DFT results

Calculations on Co3MnNbTe4 (space group Cm) with r2SCAN meta-GGA yield a formation energy per atom of -0.21 eV atom⁻¹.
With B3LYP, we obtain for Au18Al17TaS36 (space group #164) a cell volume per atom of 20.5 Å³/atom.